First-principles data

At the DFT-r2SCAN level, LuScO3 [P63cm] shows a ΔH$_{f}$ of -3.81 eV atom⁻¹.